When an O atom (bonded to 3 In and 1 Zn; 3.76 Å from the defect) at an O vacancy holding one H (charge +1; as H on metal; the missing O was bonded to 2 In and 1 Ga; nearest metals Ga at 1.8 Å, In at 2.2 Å, In at 2.4 Å, Ga at 3.4 Å and Zn at 3.5 Å) in a-InGaZnO (In:Ga:Zn = 3:1:2) is calculated with r2SCAN meta-GGA (remark: not checked against measurements; a learned potential made the glass; without the cell's charged background, about 0.2 eV higher per unit of positive charge; with the core hole its sign may differ), the O 1s XPS binding energy shift (initial-state approximation) referenced to the mean of all O sites in the defect-free film is 0.40 eV and the O 1s BE shift (initial state only, same atom, defective minus pristine) is 0.02 eV.
We ran DFT (PBEsol) on interstitial H in monoclinic HfO2 [P21/c] (charge -1) and found that its smallest eigenvalue of the on-site force-constant matrix of H is 2.8 eV/Å², its on-site force constant of H along the intermediate principal axis is 6.8 eV/Å² and its on-site spring constant k_max of hydrogen in the direction of greatest stiffness is 8.0 eV/Å².
We ran LAK on r2SCAN geometries on an O atom (bonded to 1 In and 2 Ga at 1.82 to 2.44 Å) in amorphous InGaO_x (In/Ga = 1/1) (defect-free, quenched sample 4) (remark: such values missed their lab check; a learned potential made the glass) and found that its oxygen-17 quadrupolar coupling C_Q is 4.79 MHz.
We ran RPBE//rev-vdW-DF2 on the surface step RhCl3* + AlCl2* → AlCl3* + RhCl2* on the Al/Rh-terminated (110) face of RhAl (remark: the path may rise further; only an estimate, as no saddle converged) and found that its Ea relative to separately adsorbed reactants is 0.39 eV.
When the GeH(GeH3)F-H + CH3CO3H reaction (Ge–H oxidation in water, Ge cluster model) (3 further explicit waters, etchant at 1 mol/L, multistep oxidation) is calculated with r2SCAN-D4/SMD//B3LYP-D4 (remark: this method missed its lab check; B3LYP-D4 and ωB97M-V disagree, so the saddle may be misplaced; ωB97M-V's barriers for Ge and SiGe are far above those from measured etch rates), the ΔG‡ at 25 °C (maximum rise in G from the reactants or any prior minimum) is 65.9 kJ/mol and the log₁₀(k_TST/s⁻¹) per bond (25 °C, [etchant] = 1 M) is 1.2.
When GaN:O (P63mc, [O] = 1.2×10²¹ cm⁻³, 2.78% of N sites) (periodic array of neutral dopants, at the undoped r2SCAN lattice, no spin-orbit coupling) is calculated with TASK on r2SCAN geometries (remark: the same calculation in HSE06 missed its lab check), the Drude effective mass in the c direction of the dopant-free host with the same number of electrons in rigid bands is 0.409 m_e and the optical effective mass normal to c of the undoped host at the same electron density in the rigid-band approximation is 0.465 m_e.
When CoCp2 adsorbed on bare NiSi(010), in the setting Pnma, whose b is the shortest axis (coverage 0.89 per nm², intact) is calculated with r2SCAN+rVV10 (remark: partly dissociated, with a bond stretched by over 18%; the thin slab distorts; the surface is metastable, as it has a lower form), the surface deformation energy is 0.24 eV, the E_def(adsorbate) is 2.63 eV, the interaction energy of adsorbate and substrate frozen in their adsorbed geometries is -4.61 eV and the ΔEc,nl on adsorption (nonlocal dispersion term) is -0.55 eV.
When a surface Ru atom (bonded to H, 6 Al and 4 Ru, and to S of the adsorbate; 0.2 Å above the adsorbate-free surface's top heavy atom) beside reacted MeSH (split into CH3S (on Ru) and H (on Ru)) on bare RuAl(110) surface (coverage 1.00 per nm²) is calculated with PBEsol ΔSCF on r2SCAN+rVV10 geometries (remark: its lab check passed, but had no case like this; its calibration, in a metal, may not carry over; other products may be lower), the Fermi-referenced Ru 3d5/2 XPS binding energy calibrated to a single measured peak is 279.09 eV.
When one Ru atom on free-standing 1H-MoS2 single layer with one column of S (upper and lower) substituted by O is calculated with RPBE on r2SCAN+rVV10 geometries (remark: not checked against measurements; assumes that the spin changes freely), the ΔE‡ for passage through the sheet, relative to the landing site is 2.79 eV.
We ran r2SCAN meta-GGA on low-density amorphous InGaZnO4 (5.53 g/cm³) with one O atom replaced by F (charge +1, as a fluoride ion, with F bonded to In at 2.17 Å, In at 2.27 Å, Zn at 2.35 Å) (remark: a learned potential made the glass) and found that its harmonic frequency of the defect's highest localized mode with the host clamped is 336 cm⁻¹ and its net Bader charge of that fluorine atom is -0.80 e.
We ran transition-state theory on optB88-vdW//r2SCAN+rVV10 on the reaction RuCp2 → C10H9Ru* + H* (by C-H scission; RuCp2 = bis(cyclopentadienyl)ruthenium) at a full inhibitor layer of 3-hexyne (bound by hexyne → C6H9* + ½ H2; 3.2 per nm²), less one molecule per cell, on Ru(0001) (clean surface) (1.57 nm² cell, gas at 10 Pa) (remark: not checked against measurements; an unconfirmed saddle; with estimated vibrations) and found that its Arrhenius activation energy of the reaction from the adsorbed state at 250 °C is 1.25 eV, its log10(k/s⁻¹) from the adsorbed state at 250 °C is 0.0, its log10 of the reverse rate constant in s⁻¹ at 250 °C is 8.8 and its log10 of the reactive sticking coefficient at 250 °C is -11.0.
When a free-standing 3.06 nm thick (111) film of NiAl [Pm-3m] (37 atomic layers, both faces Al-terminated) is calculated with r2SCAN meta-GGA (remark: this method missed its lab check on elements' work functions), the workfunction ϕ is 4.37 eV.
We ran r2SCAN+rVV10//rev-vdW-DF2 on C2H2 adsorbed on Rh(111) precovered with 4.0 I per nm² (1.01 nm² cell) (remark: the same calculation in rev-vdW-DF2 missed its lab check on clean surfaces; the slab's lower magnetic state isn't used) and found that its binding energy to the surface (negative if bound) is -2.47 eV and its change in adsorbate binding energy from the clean surface (positive = weakened, negative = strengthened) is 0.68 eV.
When polar orthorhombic (Pca21) Hf0.5Zr0.5O2 with Y on 6.25% of the cation sites and compensating vacancies on 1.56% of the O sites ((001) film at +2% biaxial strain, one quasi-random Hf15Zr15Y2O63 cell, uniform polarization reversal with the polar and spacer layers swapping roles) is calculated with HSE06 on r2SCAN+rVV10 geometries, the theoretical Eg (at the transition state) is 4.92 eV.
When a carbon interstitial (C_{i}) in β-Si3N4 (charge +1, spin 1/2, about C1 symmetry, nucleus: N with 3 Si at 1.71 to 1.73 Å, 2.77 Å from the atom with the most spin) is calculated with r2SCAN on HSE06 geometries, the e²Qq/h (¹⁴N) is -2.01 MHz and the spin density integrated over the atom's Voronoi cell is 0.023 electrons.
We ran CCSD(T)//PBE0-D3(BJ) on the gas-phase reaction Al(iPr-amd)I2 → Al(CH3)I2 + CH3CH(CH3)NCNCH(CH3)CH3 (iPr-amd: N,N'-diisopropylacetamidinate) (remark: not checked against measurements) and found that its 298 K enthalpy of reaction is 291.6 kJ/mol.